compound; space group; method; colour CIELAB (L*); colour CIELAB (a*); colour CIELAB (b*); colour CIELAB (C*)
tetragonal IrPdTi6; I4/mmm, #139; DFT-r2SCAN; 78; 4; 4; 6
tetragonal AsGeTa; P4/nmm, #129; DFT-r2SCAN; 75; 1; -2; 2
monoclinic CuGa; C2/m, #12; DFT-r2SCAN; 86; -1; -2; 2
tetragonal Cu4Mg2Sr; I4/mcm, #140; DFT-r2SCAN; 83; 4; 4; 6
ScCu6Al; Pm-3; DFT-r2SCAN; 81; -1; 4; 4
orthorhombic CoMnSi; -; DFT-r2SCAN; 79; -2; 3; 3
TiIrPtZn; F-43m; DFT-r2SCAN; 74; 5; 2; 6
rhombohedral Al6Ba2GaPd; R-3m, #166; DFT-r2SCAN; 82; -2; -3; 4
monoclinic Au2PtSn4; C2/m, #12; DFT-r2SCAN; 86; 1; -1; 2
BaSr2Ag2Sn2; R-3m; DFT-r2SCAN; 76; -4; 3; 5
monoclinic Al3Mg2Pd4; C2/m, #12; DFT-r2SCAN; 80; 8; 12; 14
monoclinic Bi3Ca2In; C2/c, #15; r2SCAN+rVV10; 79; 4; 5; 6
hexagonal Ir3YZn2; P6/mmm, #191; DFT-r2SCAN; 84; 0.00; 8; 8
tetragonal CuLa2Zn; P4/mmm, #123; DFT-r2SCAN; 81; -3; 1; 3
Ba2RhCu; P63/mmc; r2SCAN+rVV10; 71; -2; -2; 3
rhombohedral AlCa2Pt; R3m, #160; r2SCAN+rVV10; 80; 6; 4; 7